Simulation summary

- Ga4AlPSb4 (space group R3m), (11-20) surface, 6.4 Å film: r2SCAN meta-GGA electron affinity 4.66 eV
- trigonal ordered HfS0.6SeTe0.4 (space group P3m1, No. 156): HSE06+D3(BJ) density of states within about 0.4 eV of the Fermi level 0.147 states/eV per atom
- hexagonal Ir1 Mg3 Pt2 Y3 (space group P-62m, No. 189): DFT (PBEsol) bulk modulus 94 GPa
- tetragonal Ca1 Mg5 Y4 (space group P4/mmm, No. 123): DFT (PBEsol) (remark: without LO-TO splitting) highest zone-center phonon 227 cm-1